First-principles data

| formula | symmetry | case | functional | remark | resistivity at 300 K [μΩ cm] |
|---|---|---|---|---|---|
| LaYGeSe | R3m | - | DFT (PBEsol) | doubtful | 53 |
| BaPt2Zn3 | P6/mmm, hexagonal | - | DFT (PBEsol) | - | 18 |
| V2CSn | R-3m | - | DFT (r2SCAN) | - | 33 |
| Y3HfZn4 | P4/mmm, tetragonal | - | DFT (r2SCAN) | - | 66 |
| LaYH4 | P4/nmm | 2 + 2 superlattice | DFT (r2SCAN) | - | 22 |
| SrPt2Zn3 | P6/mmm, hexagonal | - | DFT (r2SCAN) | - | 12 |
| MoWB | Cmcm | on the lattice of NbWB | DFT (r2SCAN) | - | 19 |
| MgRhCuZn | Pmmm, orthorhombic | - | DFT (PBEsol) | - | 9 |